## Si(100)-(2×1), with one H on each dimer atom, Zr atom (bonded to 4 Cl and H) of intact adsorbed ZrCl4, coverage 0.85 per nm²
r2SCAN ΔSCF on r2SCAN+rVV10 geometries results
remark: its lab check passed, but had no case like this; its calibration, in a metal, may not carry over; less sure, as electrons probably drifted into a level that the hole pulls down; less sure for a transition metal in a compound
Zr 3d5/2 XPS peak position on a binding-energy scale zeroed at the adsorbate-free surface's vacuum level and calibrated with one measured line: 187.50 eV

## hydroxylated monoclinic ZrO2 (001) facet with 7.5 μ-OH groups per nm², surface Zr atom (bonded to 6 O; 1.2 Å below the surface's top heavy atom; one of 4 alike)
HSE06 ΔSCF on r2SCAN+rVV10 geometries results
remark: its lab check passed, but had no case like this; its calibration, in a metal, may not carry over; less sure for a transition metal in a compound
binding energy Eb of the zirconium 3d5/2 level with respect to the vacuum level on a scale anchored to one measured peak: 186.63 eV

## α-cristobalite SiO2 (101) with silanol number αOH = 4.9 nm⁻² (single silanols), Zr atom (bonded to 4 Cl, and to 2 O of the surface) of intact adsorbed ZrCl4, coverage 0.61 per nm²
HSE06 ΔSCF on r2SCAN+rVV10 geometries results
remark: its lab check passed, but had no case like this; its calibration, in a metal, may not carry over; less sure for a transition metal in a compound
Zr 3d5/2 XPS peak position on a binding-energy scale zeroed at the adsorbate-free surface's vacuum level and calibrated with one measured line: 188.18 eV

## bare, unpassivated (0001) surface of the α polymorph of Al2O3, Zr atom (bonded to 4 Cl, and to 3 O of the surface) of intact adsorbed ZrCl4, coverage 0.73 per nm²
PBEsol ΔSCF on r2SCAN+rVV10 geometries results
remark: its lab check passed, but had no case like this; its calibration, in a metal, may not carry over; less sure, as electrons probably drifted into a level that the hole pulls down; less sure for a transition metal in a compound
Zr 3d5/2 XPS peak position on a binding-energy scale zeroed at the adsorbate-free surface's vacuum level and calibrated with one measured line: 187.54 eV

## gaseous tetraisopropoxozirconium (Zr(OiPr)4), Zr atom (bonded to 4 O), isolated molecule
r2SCAN ΔSCF on r2SCAN+rVV10 geometries results
remark: its lab check passed, but lacked some of these elements; its calibration, in a metal, may not carry over; less sure for a transition metal in a compound
binding energy Eb of the zirconium 3d5/2 level with respect to the vacuum level on a scale anchored to one measured peak: 186.58 eV

## β-Si3N4 (0001) with surface densities of 6.0 nm⁻² for NH2 and 6.0 nm⁻² for NH, Zr atom (in C9H17N2Zr; bonded to 2 N and 5 C, and to N of the surface) of the adsorbed product of the step N-H* + ZrCp(NMe2)3 → N-Zr(C5H5)(NMe2)2* + HNMe2, coverage 0.67 per nm²
r2SCAN ΔSCF on r2SCAN+rVV10 geometries results
remark: its lab check passed, but had no case like this; its calibration, in a metal, may not carry over; the product may have lower forms; less sure for a transition metal in a compound
Zr 3d5/2 XPS peak position on a binding-energy scale zeroed at the adsorbate-free surface's vacuum level and calibrated with one measured line: 184.66 eV

## H:Si0.5Ge0.5(100)-(2×1) with both atoms of every dimer singly H-terminated, Zr atom (in C6H18N3Zr; bonded to 3 N, and to Si of the surface) of the adsorbed product of the step Si-H* + Zr(NMe2)4 → Si-Zr(NMe2)3* + HNMe2, coverage 0.82 per nm²
PBEsol ΔSCF on r2SCAN+rVV10 geometries results
remark: its lab check passed, but had no case like this; one random arrangement of the alloy; its calibration, in a metal, may not carry over; the product may have lower forms; less sure for a transition metal in a compound
Zr 3d5/2 XPS peak position on a binding-energy scale zeroed at the adsorbate-free surface's vacuum level and calibrated with one measured line: 184.78 eV

## clean (0001) surface of ruthenium, Zr atom (bonded to 4 Cl, and to Ru of the surface) of intact adsorbed ZrCl4, coverage 0.99 per nm²
RPBE ΔSCF on r2SCAN+rVV10 geometries results
remark: its lab check passed, but had no case like this; its calibration, in a metal, may not carry over; less sure for a transition metal in a compound
Zr 3d5/2 core-level binding energy (CLBE, Fermi-level reference, aligned to one measured peak): 180.00 eV

## bare Ir(111), Zr atom (bonded to 3 N and 5 C) of intact adsorbed ZrCp(NMe2)3, coverage 0.98 per nm²
PBEsol ΔSCF on r2SCAN+rVV10 geometries results
remark: its lab check passed, but had no case like this; its calibration, in a metal, may not carry over; at best metastable, as a reacted form is lower; less sure for a transition metal in a compound
Zr 3d5/2 core-level binding energy (CLBE, Fermi-level reference, aligned to one measured peak): 180.42 eV